First-principles data

[LDA] Al₂Cu (P3̄m1), under biaxial strain of +3% in the (112̄0) plane: DOS within ~0.2 eV of E_F = 0.255 states/eV per atom, mean Fermi velocity ⟨v_F⟩ = 10.41 10⁵ m/s
[GGA-PBE] Al₂Re (P3̄m1): DOS within ~0.2 eV of E_F = 0.235 states/eV per atom, mean Fermi velocity ⟨v_F⟩ = 8.050 10⁵ m/s